First-principles data

[transition-state theory on optB88-vdW//r2SCAN+rVV10] Si(100)-(2×1), with one H on each dimer atom, HfCl4 adsorbed, 1.18 nm² cell (remark: not checked against measurements): Arrhenius E_a for molecular desorption at 250 °C = 0.47 eV, lg(k_des/s⁻¹), molecular desorption, T = 150 °C = 10.7, lg(k_des/s⁻¹), molecular desorption, T = 250 °C = 11.8, lg(k_des/s⁻¹), molecular desorption, T = 350 °C = 12.5, lg(k_des/s⁻¹), molecular desorption, T = 450 °C = 12.9
[r²SCAN] amorphous In-Zn oxide (In:Zn = 2:1), In atom (bonded to 4 O; to 5 O without the defect; 2.74 Å from the defect) at an O vacancy (charge +2; the missing O was bonded to 3 In and 1 Zn; nearest metals In at 2.1 Å, In at 2.2 Å, Zn at 2.3 Å, In at 2.7 Å and Zn at 3.2 Å) (remark: not checked against measurements; a learned potential made the glass; includes a lasting rearrangement of the glass; without the cell's charged background, about 0.2 eV higher per unit of positive charge; with the core hole its sign may differ): initial-state chemical shift of the In 1s binding energy from its mean in the defect-free film = 0.47 eV, initial-state In 1s core-level binding energy shift relative to the same atom in the defect-free structure = 0.52 eV
[HSE06 (relaxed in HSE06)] N on O's site in amorphous InGaZnO4 of low density (4.75 g/cm³), at an O site originally bonded to In at 2.11 Å, In at 2.14 Å, In at 2.26 Å (remark: a learned potential made the glass; not checked against measurements, and a related check on crystals missed; one site in one model): ΔE for filling V_O with ½N2 (q = 0 → -1, E_F = E_CBM, negative if favorable) = 0.89 eV, ΔE for filling V_O with ½N2 (q = +2 → -1, E_F = E_CBM, negative if favorable) = -0.24 eV
[B2GP-PLYP-D3(BJ)//ωB97X-D3(BJ)] the gas-phase dissociative electron attachment e⁻ + SiCl2Br2 → SiClBr2⁻ + Cl (remark: not checked against measurements): 0 K thermochemical limit for the reaction = 1.49 eV
[r²SCAN] W at the Σ7 (0001) twist boundary in hexagonal close-packed Ru, substituting for Ru 1.1 Å from the boundary plane, one solute atom per 1.33 nm² (remark: this method missed its lab check): segregation energy from substitutional solution in bulk ruthenium (negative when the solute is bound) = -0.16 eV
[r²SCAN] wurtzite gallium(III) nitride, nearest-neighbor Mg(Ga)–H(i) pair, charge 0, Cs symmetry, atom: the defect's H, with 1 N as neighbours: ω_E (stiffest axis, all other atoms clamped) = 3207 cm⁻¹, Einstein-oscillator wavenumber ν̃_E for one atom vibrating along its second-stiffest axis in an otherwise rigid lattice = 1008 cm⁻¹, Einstein wavenumber along the softest principal axis (all other atoms fixed) = 980 cm⁻¹
[rev-vdW-DF2] reaction SiH2SiH2* → 2 SiH2* on Co/Si-terminated CoSi(100) precovered with 12.8 Si per nm², 1.17 nm² cell (remark: not checked against measurements; the surface itself rearranges): energy of reaction with all species adsorbed separately = 0.15 eV
[PBEsol ΔSCF on r2SCAN+rVV10 geometries] bare Co(0001) slab, C atom (in C10H8Co; bonded to 2 C and Co, and to 2 Co of the surface; one of 2 alike) of reacted CoCp2 (split into C10H8Co (on Co) and 2 × H (on Co)), coverage 1.19 per nm² (remark: not checked against measurements; other products may be lower): C 1s chemical shift from carbon bonded to 4 H in the free CH4 molecule, vacuum-referenced by adding the adsorbate-free surface's work function = -1.36 eV
[HSE06 on r2SCAN+rVV10 geometries] V_O point defect at the 180° DW on (010) in o-Hf0.5Zr0.5O2 (Pca2_1), with the tetragonal pattern reversed and the polar layers in register, which is locally Pbca, cations ordered in planes that alternate along c, charge 0, defect at (0.25, 0.75, 0.25) of the non-polar parent's cell, 3-fold O site, one defect per 53 Å² of wall (remark: not checked against measurements): domain-wall binding energy of the defect (positive = bound) = 0.010 eV, absolute value of the defect energy difference between the two domains = 0.001 eV
[B2GP-PLYP-D3(BJ)//ωB97X-D3(BJ)] reaction P(O)H2(g) + e⁻ → P(O)H⁺(g) + H⁻(g) + e⁻ (remark: not checked against measurements): 0 K thermochemical limit for the reaction = 11.85 eV
[transition-state theory on HSE06-D3(BJ)//r2SCAN+rVV10] α-cristobalite SiO2(101) with 4.9 single Si-OH groups per nm², reaction O-SiMe2(NMe2)* + H2O → O-SiMe(NMe2)(OH)* + CH4 (co-reactant's ligand exchange; following O-H* + SiMe2(NMe2)2 → O-SiMe2(NMe2)* + HNMe2; the grafted Si is bonded to one O of the surface), 1.63 nm² cell (remark: r2SCAN+rVV10 missed its lab check on barriers; a higher saddle may lie on the way): lg(r/s⁻¹) per free surface site, gas → TS, 1 Torr, 100 °C = -21.1, lg(r/s⁻¹) per free surface site, gas → TS, 1 Torr, 200 °C = -16.3, lg(r/s⁻¹) per free surface site, gas → TS, 1 Torr, 300 °C = -13.1, lg(r/s⁻¹) per free surface site, gas → TS, 1 Torr, 400 °C = -10.8, log10 k (s⁻¹) for barrier crossing from the adsorbed state, 100 °C = -19.4, log10 k (s⁻¹) for barrier crossing from the adsorbed state, 200 °C = -12.6
[HSE06] hexagonal Zr5SiSb3 (space group P63/mcm, No. 193), r2SCAN structure: ρλ along the a axis at constant λ = 37.2 ×10⁻¹⁶ Ω m², c-axis ρ₀λ figure of merit in the constant-mean-free-path approximation = 19.7 ×10⁻¹⁶ Ω m², ratio λ/⟨σ⟩ of mean free path to direction-averaged conductivity (constant λ) = 28.7 ×10⁻¹⁶ Ω m²
[RPBE-D3//r2SCAN+rVV10] SiMe4 adsorbed on bare Cu2O(111), coverage 0.81 per nm², intact (remark: not checked against measurements): adsorption energy (negative if bound) = -0.91 eV
[r²SCAN] fluorine substituting for oxygen in amorphous gallium zinc oxide with Ga:Zn = 1:2, charge -1, as a fluoride ion, with two electrons trapped near it, with F bonded to Zn at 2.08 Å, Zn at 2.08 Å, Zn at 2.12 Å (remark: a learned potential made the glass): highest harmonic vibrational frequency of the defect atoms (host fixed) = 318 cm⁻¹, Bader charge on that F atom = -0.81 e
[HSE06] monoclinic InAl7N8 (space group Cm, No. 8), W(i) center, an ordered alloy: r_min(W–N), charge state q = +6 = 1.81 Å, r_min(W–N), charge state q = +5 = 1.81 Å, r_min(W–N), charge state q = +4 = 1.81 Å, r_min(W–N), charge state q = +3 = 2.10 Å, r_min(W–N), charge state q = +2 = 2.11 Å, r_min(W–N), charge state q = +1 = 2.24 Å
[HSE06 on r2SCAN geometries] germanium-doped R3m InGaZnO4 with a dopant concentration of 1.4×10²¹ cm⁻³ (11.1% of the zinc sites), crystal with Ga and Zn in separate layers, periodic array of neutral dopants, at the undoped r2SCAN lattice, no spin-orbit coupling (remark: this method missed its lab check): optical effective mass along the c axis (undoped host, rigid bands, same electron concentration) = 1.05 m₀, m_opt,⊥c (undoped host, RBA, matched electron concentration) = 0.514 m₀